Formula; Space group; Functional; Result
AlInMg3; Pnma; r2SCAN; "interband contribution to ε2 at 3 eV 6.4; interband contribution to ε2 at 5 eV 1.2"
KTlRuO4; P-1; r2SCAN+rVV10; "me* (DOS) 11 m₀; effective conduction band density of states (300 K) 9.6e+20 cm^-3; CB1–CB2 separation within the CBM spin channel 0.11 eV; hole effective mass 9.8 m₀; hole DOS effective mass 14 m₀; hole effective density of states (Nv) at 300 K 1.4e+21 cm^-3"